First-principles data

tetragonal trisodium orthovanadate (#121), +0.8% biaxial strain in the (001) plane
functional: PBEsol
(001) out-of-plane strain: -1.070 %

Ti2NbN3 (P-3m1), +1.5% uniaxial strain along [0001]
functional: PBE
volume: 10 Å³ per atom

cubic Zr-Mn-Cu-Zn compound Zr6Mn6CuZn16 (#225)
functional: PBE
total magnetic moment per atom: 0.6 μ_B/atom

tetragonal sodium scandium manganese oxide (NaScMn2O6) (#121)
functional: PBE
remark: not the ground state; doubtful
formation energy: -2.1 eV/atom

trigonal scandium indium gallium nitride (ScInGaN3) (#156), -0.8% biaxial strain in the (10-10) plane
functional: WC
remark: doubtful
conduction-band effective mass: 0.37 mₑ

tetragonal elemental tin (#139)
functional: PBEsol
remark: doubtful
VRH shear modulus G: 17.59 GPa
modulus of elasticity (Hill average): 45.75 GPa
elastic modulus C11: 56.66 GPa
elastic modulus C12: 28.28 GPa
elastic modulus C13: 25.76 GPa
elastic modulus C33: 72.87 GPa
measured: Sn (I41/amd): Young's modulus = 44.3 GPa (298 K, commercially pure); Sn (tetragonal, I41/amd): shear modulus = 20.38 GPa (polycrystal)

Na2Pt (P63/mmc), +1.5% biaxial strain in the (10-10) plane
functional: LAK
volume: 22 Å³ per atom

orthorhombic titanium vanadium nitride (TiVN2) (#25)
functional: r²SCAN
formation energy: -1.5 eV/atom